DD-r²SCAN gives Ni on Ga's site in zinc-blende GaP in F-43m (net spin 3 μB at charge 0 and 2 μB at charge -1) (remark: from an extrapolated curve; such barriers missed their lab check, and real ones can be far lower) a classical activation energy for hole capture at charge -1, from the CC diagram of 0.20 eV.
HSE06 predicts that N-on-O substitutional defect near the amorphous SiO<sub>2</sub>/amorphous InGaZnO<sub>4</sub> heterointerface (interface 1, depth 1.3 Å into a-InGaZnO<sub>4</sub>, CN(Ga) = 1, CN(In) = 2) (remark: one site in one model; the glass itself may hold the carrier; this method missed its lab check) has a 0/-1 CTL referenced to the VBM of amorphous InGaZnO<sub>4</sub> of 2.16 eV, a (0/-1) charge transition level below the CBM of amorphous InGaZnO<sub>4</sub> of 0.47 eV, a 0/-1 CTL referenced to the VBM of amorphous SiO<sub>2</sub> of 2.53 eV and a (0/-1) charge transition level below the CBM of amorphous SiO<sub>2</sub> of 4.94 eV.
r2SCAN gives a defect pair of substitutional Ge on the La site and substitutional Zr on the La site (Ge<sub>La</sub>–Zr<sub>La</sub>) in A-type La<sub>2</sub>O<sub>3</sub> (charge +2, atom: Ge with 4 O at 1.76 to 1.81 Å, part of the defect) a ground-state Bader charge of Ge of 2.38 e.
RPBE//r²SCAN+rVV10 gives the etch step (*N)2(*NH)Zr(NH2) + HF(g) + H2O(g) → (*N)2(*NH)ZrF + H2O(g) + NH3(g) (HF replacing NH2, with H2O as the proton's relay; Zr in place of the reacting Si atom; the site also has a dative bond to *NH) on β-Si<sub>3</sub>N<sub>4</sub>(0001) slab capped with 6.0 NH<sub>2</sub>/nm² and 6.0 NH/nm² (1.50 nm² supercell) (remark: not checked against measurements; a proton is already shared or passed in the adsorbed state) an E<sub>coads</sub> (both molecules before reaction, negative when bound) of -0.78 eV.
PBEsol + defect scattering theory gives a defect pair of a C interstitial and a Sc-site vacancy (C<sub>i</sub>–V<sub>Sc</sub>) in Al<sub>2</sub>Sc in Fd-3m, cubic (remark: not checked against measurements; a host atom left its site as it relaxed; only metastable, as the same atoms are lower as a pair) a Δρ<sub>0</sub>/c in the dilute limit of 58.5 μΩ cm per at.%.
harmonic transition-state theory on RPBE//rev-vdW-DF2 predicts that the reaction MoHCp(CO)3* → MoCp(CO)3* + H* on Mo(110) precovered with 9.1 NH per nm² (1.75 nm² surface supercell) (remark: an adsorbed state may be short-lived; it may split as it lands; the layer has a lower arrangement that the search missed; no saddle was found on the path; may be too fast, as any rise to the separated fragments isn't counted) has a log10(k<sub>f</sub>/s⁻¹) at 200 °C of 9.3, a log10(k<sub>f</sub>/s⁻¹) at 300 °C of 10.1 and a log10(k<sub>f</sub>/s⁻¹) at 400 °C of 10.6.
TASK on r²SCAN geometries gives the F-43m InP host with tin incorporated at 3.12% of the phosphorus lattice positions (6.1×10²⁰ cm⁻³) (neutral dopants in a periodic supercell, lattice constants fixed at the undoped r2SCAN+rVV10 values, without SOC) (remark: not checked against measurements; its carriers are neither clearly free nor bound; the valence band edge is ill-defined) a calculated mean energy of the majority-spin in-gap impurity band above the valence band maximum of 0.10 eV, a calculated bottom of the majority-spin impurity band in the band gap, measured from the valence band maximum of -0.03 eV, a calculated top of the spin-up (majority) in-gap impurity band, referenced to the valence band top of 0.28 eV, an occupation of the spin-up (majority) impurity band in the bandgap of 94 %, a projection of the spin-up (majority) in-gap impurity band onto the Sn atom of 22 % and a projection of the spin-up (majority) in-gap impurity band onto the atoms adjacent to Sn of 17 %.
PBEsol gives diffusion of interstitial S in B1 MgO (path: the lowest for long-range travel, charge 0) (remark: not checked against measurements) a migration barrier of 0.75 eV.
LAK on r²SCAN geometries predicts that an O atom (bonded to 3 Ga; 2.79 Å from the defect) at an O vacancy (charge 0; the missing O was bonded to 2 Ga and 1 Zn; nearest metals Ga at 1.6 Å, Ga at 1.6 Å, Zn at 2.3 Å, Ga at 2.9 Å and Ga at 3.2 Å) in amorphous Ga-Zn oxide (Ga:Zn = 5:1) (remark: such values missed their lab check; a learned potential made the glass) has an electric quadrupole coupling constant C_Q of the O-17 nucleus of 5.25 MHz.
r²SCAN on HSE06 geometries gives Tc on Si's site in 4H-SiC in P63mc (4H polytype, charge 0, spin 1/2, on the quasi-cubic site of Si, about C1 symmetry, nucleus: C with 3 Si at 1.87 to 1.88 Å and 1 Tc at 2.04 Å, 2.04 Å from the atom with the most spin) an atomic spin population (Voronoi partitioning) of 0.014 electrons.
HSE06 on r²SCAN geometries gives substitutional C on the In site at the In-core 90° Shockley partial in InP in F-43m, cubic (Burgers vector 1/6⟨112⟩, line along ⟨110⟩, glide plane (111), core structure: glide set, with the double-period reconstruction, one defect per 16.7 Å of line) (remark: not checked against measurements; includes the potential of a charged line, which depends on the cell) a charge transition level ε(+2/0) at the dislocation core, relative to the bulk VBM of 0.96 eV.
r²SCAN ΔSCF on HSE06+D3(BJ) geometries predicts that an O atom (bonded to 1 H at 1.38 Å and 1 Si at 1.55 Å with an angle of 134°; 0.0 Å from the defect's centre; 1.5 Å into the amorphous SiO2 from the interface) at an O dangling bond (backed by one Si) (charge -1; 1.5 Å into the amorphous SiO2 from the interface) in a stack of SiO<sub>2</sub> (amorphous) on MoS<sub>2</sub> (monolayer) (remark: atoms' shifts narrowly missed their lab check; one small model of the interface) has an E<sub>B</sub> − ⟨E<sub>B</sub>⟩ for O 1s (average taken inside the amorphous SiO<sub>2</sub> without the defect) of -4.15 eV.
r²SCAN+rVV10 predicts that one H2 molecule in a-Na<sub>2</sub>Si<sub>2</sub>O<sub>5</sub> (at rest in the lowest-energy site of one cell, centered 2.32 Å from the nearest atom of the pristine glass, shortest contact H–O 2.33 Å) (remark: a learned potential made the glass) has an atoms-in-molecules (AIM) net molecular charge of -0.02 e, a bond distance within the molecule of 0.754 Å, a largest single-atom displacement of the glass network of 0.06 Å and a deformation energy of the glass of 0.01 eV.
r²SCAN+rVV10 gives ZrO<sub>2</sub> with the monoclinic P21/c structure and dual cation substitution by Ge (3.12%) and Ce (3.12%) (fully relaxed Zr<sub>30</sub>GeCeO<sub>64</sub> supercell, one special quasi-random structure) (remark: not checked against measurements) a mean high-frequency relative permittivity of 4.91.
rev-vdW-DF2 gives an ordered monolayer of the carboxylic acid C19H38O2 (R-COOH → RCOO* + H*, R = octadecyl, H* on a surface anion) on bare rutile GeO2(110) (4.2 molecules per nm², 3 per cell) (remark: sensitive to the slab's thickness) a tail gauche bond count of 0 per cell, an average number of bonds between adsorbate and surface, N<sub>b</sub> of 1.33 per molecule and an average O–Ge bond length (molecule–surface) of 2.00 Å.
r²SCAN molecular dynamics gives one impact of a neutral 25 eV F atom on monoclinic HfO<sub>2</sub>(-111) after fluorination to a coverage of 18.3 F/nm² (vertical incidence, aimed 0.1 Å from the highest Hf, line passing 0.54 Å from an F at z = +1.8 Å and 0.10 Å from an Hf at z = 0 (z up from the top), slab 0 K, depth below the host's top atom, negative above) (remark: one trajectory, not a mean) a depth of the projectile at t = 25.7 fs of -1.82 Å, a depth of the projectile at t = 33.2 fs of -1.46 Å, a depth of the projectile at t = 56.8 fs of -1.20 Å, a depth of the projectile at t = 114.6 fs of -1.42 Å, a depth of the projectile at t = 142.3 fs of -1.40 Å and a depth of the projectile at t = 225.9 fs of -1.73 Å.
r²SCAN+rVV10 gives an N DB with two Ga back bonds and one Al back bond near the SiO<sub>2</sub>/Al<sub>0.25</sub>Ga<sub>0.75</sub>N interfaces on the polar faces (0.8 Å into the Al0.25Ga0.75N from interface 2, the N face, (000-1), of Al0.25Ga0.75N against SiO2, total charge 0, reaction: N• + H2 → N-H + H) (remark: one path at one site in one model; the start is hardly a minimum; the top is that of the reactants' approach, before the bond breaks; the reactants have a lower arrangement; not checked against measurements) a ΔE‡ (forward) of 0.01 eV.
r²SCAN-D4//ωB97X-D3(BJ) predicts that the gas-phase oxidative addition CuCp + HCl → CuHCpCl (remark: the same calculation in ωB97M-V missed its lab check on transition metals' reaction enthalpies; a species has a lower, rearranged form; the path may end in a higher isomer of the product; a species is a high-lying triplet, not what would really form) has a molar reaction enthalpy Δ<sub>r</sub>H at T = 298 K of 3.1 kJ/mol.
PBEsol predicts that a random distribution of Ru on the Ni sublattice of NiSi in Pnma, orthorhombic (Ni-site fraction 12%, overall site fraction 6.2/100) (remark: a cell changed shape, which a film might not allow) has a calculated density of 6.32 g/cc and a volume dilatation referred to a perfect lattice of as many sites (uncertain by no less than 0.5 percentage points) of 2.2 %.
r2SCAN gives an In atom (bonded to 5 O; 3.93 Å from the defect) at an O vacancy (charge +2; the missing O was bonded to 2 In and 2 Zn; nearest metals Zn at 1.8 Å, Zn at 2.0 Å, In at 2.4 Å, In at 2.4 Å and Ga at 3.1 Å) in amorphous phase of In-Ga-Zn-O with 5:1:3 cation stoichiometry (remark: such values missed their lab check, which had only other elements; a learned potential made the glass; includes a lasting rearrangement of the glass) a QCC C_Q for In-115 of 185 MHz and an electric field gradient asymmetry parameter of 0.39.
HSE06-D3(BJ)//r²SCAN+rVV10 predicts that a neutral Sn atom on Al's site in clean (110) surface of AlSb (surface cell area 1.61 nm²) (remark: r2SCAN+rVV10 missed its lab check; its electronic state is in doubt) has an E(top layer) − E(layer 6) of -0.97 eV, an energy change on moving the atom from the sixth layer to the second layer of -0.34 eV, an E<sub>seg</sub>(6→3), negative = favourable of -0.30 eV and a ΔE<sub>seg</sub> (L6 → L4), <0 favourable of -0.21 eV.
r2SCAN gives Co at the coincidence interface of Cu(111) with Mo(110) (one solute atom per 1.11 nm², matched at 10:8 surface cells, rotated by 5.3°, Mo strained by 0.3% and -1.7%) (remark: not checked against measurements; an idealized interface, with no sites tried inside the Mo) a min E<sub>seg</sub> vs. substitutional solute in bulk Cu (E<sub>seg</sub> < 0: segregation favored) of -0.24 eV.
PBEsol ΔSCF on r²SCAN+rVV10 geometries predicts that a surface Y atom (bonded to 5 O, and to O of the adsorbate; 1.4 Å below the adsorbate-free surface's top heavy atom) beside reacted acetylacetone (enol) (split into C5H7O2 (on Y) and H (on O)) on bixbyite Y<sub>2</sub>O<sub>3</sub>(111) fluorinated to 3.1 bridge-bonded F atoms nm⁻² (coverage = 0.52/nm2) (remark: its lab check passed, but had no case like this; its calibration, in a metal, may not carry over; other products may be lower; less sure for a transition metal in a compound) has a binding energy E<sub>b</sub> of the yttrium 3d5/2 level with respect to the vacuum level of the surface without adsorbates (calibrated to one measured line) of 161.26 eV.
HSE06 on r²SCAN+rVV10 geometries gives MgO:Be (rock salt, 12 Be_Mg in 16 f.u.) (lowest-energy arrangement identified, zero stress, space group C2/m) (remark: not checked against measurements; the rock-salt cell is probably only metastable; the structure is a saddle, not a minimum) a calculated energy band gap of 7.6 eV.
ωB97M-V/SMD//B3LYP-D4 gives the second transition state (TS2) in the mechanism by which HCl cleaves the Ga–As bond of Ga(OH)<sub>2</sub>(H<sub>2</sub>O)-AsH<sub>2</sub> (a cluster representing GaAs) in water (3 further explicit waters, etchant at 1 mol/L, its parts already together, a path on which the metal first binds the new group; at this point: H transfer) a bond order (Wiberg) of the Ga–As linkage to the departing fragment of 0.80, an IAO charge on the central Ga atom of 0.99 e and a leaving-arsenic IAO charge of 0.14 e.
r2SCAN predicts that a complex of an O vacancy and 2 substitutional Al (replacing 2 neighboring Hf) close to the amorphous HfO<sub>2</sub>/amorphous InGaZnO<sub>4</sub> interface (a-HfO<sub>2</sub> side of interface 1, d = 0.0 Å) (remark: one site in one model; includes a wider rearrangement of the stack; a lower structure may be missing; not checked against measurements) has a passivation reaction energy (negative if exothermic) exchanging atoms with fcc Al and hcp Hf (Fermi level at mid-gap of amorphous InGaZnO4) of 6.49 eV.
a mean-field microkinetic model on RPBE//rev-vdW-DF2 (worse than guessing on published processes) gives the thermal ALD cycle for Ni<sub>2</sub>Al<sub>3</sub> on the Al-terminated (10-11) face of Ni<sub>2</sub>Al<sub>3</sub> (first half-cycle Ni(Me-amd)2, second half-cycle AlH(CH<sub>3</sub>)<sub>2</sub>) (doses: 10 Pa for 2 s then 100 Pa for 10 s, with 5 s purges, Me-amd: N,N'-dimethylacetamidinate) (remark: this model missed its lab check; growth from the precursor alone may be false; the precursor already loosens a ligand as it lands; the model has no sink for the precursor's carbon, so any that stays limits growth; saturation is unsure, as dense layers rebuild the surface; the cycles deposit an excess of the co-reactant's metal, with solid AlN favoured; the co-reactant alone keeps depositing its own metal; not yet steady) a net Al growth per cycle at 200 °C of 160 atoms/nm² and a net Ni growth per cycle at 200 °C of 0.019 atoms/nm².
RPBE//rev-vdW-DF2 predicts that atomic F adsorbed on Si-terminated Mo3Si(110) precovered with 8.9 F per nm² (1.35 nm² cell) (remark: the same calculation in rev-vdW-DF2 missed its lab check on clean surfaces; the surface itself rearranges) has a ΔE<sub>ads</sub> (negative for stable adsorption) of -4.27 eV and an adsorption energy relative to that on the clean surface (positive = destabilized) of 0.42 eV.
r2SCAN gives WC in P-6m2, hexagonal (WC prototype, fully relaxed shear in the (11-22)[-1-123] slip system) a stiffness of the softest long-wavelength acoustic mode at a shear strain of 24.5% of 85.9 GPa.
r²SCAN+rVV10 predicts that one C atom on free-standing monolayer h-BN with a four-atom hole (one N and its three neighbours) (remark: r2SCAN+rVV10 missed the one such barrier measured; the atom falls into the opening, which then holds it; leaving the opening costs more) has a ΔE‡ for passage through the sheet (from the landing site) of 0.00 eV.
r2SCAN predicts that an In atom (bonded to 6 O; 2.95 Å from the defect) at interstitial H (charge -1; as a hydroxyl; nearest metals Zn at 2.4 Å, Zn at 2.5 Å, In at 2.7 Å, In at 2.9 Å and In at 3.0 Å) in amorphous In-Ga-Zn oxide (In:Ga:Zn = 2:1:2) (remark: not checked against measurements; a learned potential made the glass; it may ionize in a larger cell; metals trap two of the electrons, and in HSE06 such forms are almost never as stable as charge +1; includes a lasting rearrangement of the glass; without the cell's charged background, about 0.2 eV higher per unit of positive charge; with the core hole its sign may differ) has an initial-state ΔBE(In 1s) vs. the In mean in the defect-free film of -0.03 eV and an initial-state indium 1s core-electron binding energy minus that of the same atom without the defect of -0.10 eV.
r2SCAN predicts that substitutional La on the Hf site (La<sub>Hf</sub>) in ordered Hf<sub>0.5</sub>Zr<sub>0.5</sub>O<sub>2</sub> in Pc, monoclinic (overall spin moment 1 μB when the defect charge is 0, 0 μB when it is -1) (remark: the same atoms are lower as another defect; the host also self-traps holes; such energies were too low in their lab check) has a vertical photoionisation energy for hole release from charge state 0 of 1.28 eV.